Calculated properties

compound, system, theory, remark, result
a free-standing (100) film of 6 cation layers cut from monoclinic (P21/c) Hf0.5Zr0.5O2, "Hf and Zr in alternate planes, with 1 × (O added as a peroxide) on each face per 27 Å² cell", r2SCAN+rVV10, not checked against measurements, percentage change from bulk in the separation of cation layers 1 and 2 (labelled from the surface whose vacuum level is higher) -1.6 %; percentage change from bulk in the separation of cation layers 2 and 3 (labelled from the surface whose vacuum level is higher) 0.1 %; percentage change from bulk in the separation of cation layers 3 and 4 (labelled from the surface whose vacuum level is higher) -0.2 %; percentage change from bulk in the separation of cation layers 4 and 5 (labelled from the surface whose vacuum level is higher) 0.2 %; percentage change from bulk in the separation of cation layers 5 and 6 (labelled from the surface whose vacuum level is higher) -1.4 %
(100)-cut slab of B1-MgO (Fm-3m) with 5 cationic layers and vacuum on both sides, bare surfaces, r2SCAN+rVV10, this method missed its lab check, "surface relaxation of the metal-layer spacing d_1,2 compared with the bulk crystal (first layer outermost, mean of both surfaces) -1.0 %; surface relaxation of the metal-layer spacing d_2,3 compared with the bulk crystal (first layer outermost, mean of both surfaces) 0.3 %"
a free-standing (010) film of 6 cation layers cut from antipolar orthorhombic (Pbca) HfO2, "indexed on a 10.0 × 5.2 × 5.0 Å cell, at -3% biaxial strain, bare", r2SCAN+rVV10, this method missed its lab check, "surface relaxation of the metal-layer spacing d_1,2 compared with the bulk crystal (first layer outermost, mean of both surfaces) 1.5 %; surface relaxation of the metal-layer spacing d_2,3 compared with the bulk crystal (first layer outermost, mean of both surfaces) 0.4 %; surface relaxation of the metal-layer spacing d_3,4 compared with the bulk crystal (first layer outermost, mean of both surfaces) -0.3 %"
"freestanding ZrO₂ membrane with (100) faces and 8 cation layers, derived from the tetragonal P42/nmc polymorph", "indices for (a, b, c) = (3.6, 3.6, 5.2) Å, 5 H₂O(ads) per 37 Å² on each side", r2SCAN+rVV10, not checked against measurements, "surface relaxation of the metal-layer spacing d_1,2 compared with the bulk crystal (first layer outermost, mean of both surfaces) -5.7 %; surface relaxation of the metal-layer spacing d_2,3 compared with the bulk crystal (first layer outermost, mean of both surfaces) 2.8 %; surface relaxation of the metal-layer spacing d_3,4 compared with the bulk crystal (first layer outermost, mean of both surfaces) -2.0 %; surface relaxation of the metal-layer spacing d_4,5 compared with the bulk crystal (first layer outermost, mean of both surfaces) 2.0 %"
"free-standing TiO₂(100) thin film (rutile, P42/mnm, 6 cation layers)", "biaxial strain ε = -2%, bare surfaces", r2SCAN+rVV10, this method missed its lab check, "surface relaxation of the metal-layer spacing d_1,2 compared with the bulk crystal (first layer outermost, mean of both surfaces) -3.5 %; surface relaxation of the metal-layer spacing d_2,3 compared with the bulk crystal (first layer outermost, mean of both surfaces) 2.2 %; surface relaxation of the metal-layer spacing d_3,4 compared with the bulk crystal (first layer outermost, mean of both surfaces) -1.4 %"
10-cation-layer free-standing (112̄0) slab of hexagonal wurtzite GaN (P63mc), surface loading of 1 HCl for every 29 Å² of each face, r2SCAN+rVV10, not checked against measurements, "surface relaxation of the metal-layer spacing d_1,2 compared with the bulk crystal (first layer outermost, mean of both surfaces) -6.2 %; surface relaxation of the metal-layer spacing d_2,3 compared with the bulk crystal (first layer outermost, mean of both surfaces) 1.1 %; surface relaxation of the metal-layer spacing d_3,4 compared with the bulk crystal (first layer outermost, mean of both surfaces) -0.3 %; surface relaxation of the metal-layer spacing d_4,5 compared with the bulk crystal (first layer outermost, mean of both surfaces) -0.1 %; surface relaxation of the metal-layer spacing d_5,6 compared with the bulk crystal (first layer outermost, mean of both surfaces) 0.0 %"
"isolated slab of 6 cation layers cleaved from bulk α-Al₂O₃ (corundum, R3̄c) along the (112̄0) plane", "indices for (a, b, c) = (4.8, 4.8, 13.0) Å, 2 H₂O(ads) per 36 Å² on each side", r2SCAN+rVV10, not checked against measurements, "surface relaxation of the metal-layer spacing d_1,2 compared with the bulk crystal (first layer outermost, mean of both surfaces) 0.7 %; surface relaxation of the metal-layer spacing d_2,3 compared with the bulk crystal (first layer outermost, mean of both surfaces) 0.0 %; surface relaxation of the metal-layer spacing d_3,4 compared with the bulk crystal (first layer outermost, mean of both surfaces) 0.0 %"
10-cation-layer free-standing (0001) slab of hexagonal wurtzite AlN (P63mc), bare surfaces, r2SCAN+rVV10, this method missed its lab check, percent change in the distance between cation planes 1 and 2 with respect to the bulk (counting from the positively polarized surface) 1.2 %; percent change in the distance between cation planes 2 and 3 with respect to the bulk (counting from the positively polarized surface) -0.7 %; percent change in the distance between cation planes 3 and 4 with respect to the bulk (counting from the positively polarized surface) -0.8 %; percent change in the distance between cation planes 4 and 5 with respect to the bulk (counting from the positively polarized surface) -0.7 %; percent change in the distance between cation planes 5 and 6 with respect to the bulk (counting from the positively polarized surface) -0.8 %; percent change in the distance between cation planes 6 and 7 with respect to the bulk (counting from the positively polarized surface) -0.7 %